DFT results

CHOH adsorbed on Ir(111) precovered with 7.8 CO per nm², 1.03 nm² cell | r²SCAN+rVV10//rev-vdW-DF2 (remark: the same calculation in rev-vdW-DF2 missed its lab check on clean surfaces; the layer rearranges into a higher form than its reference, and a lower one may exist) | formation energy w.r.t. CH₄(g) + H₂O(g) + H₂(g) 1.50 eV | adsorption energy difference from the bare surface (positive if weaker) 0.53 eV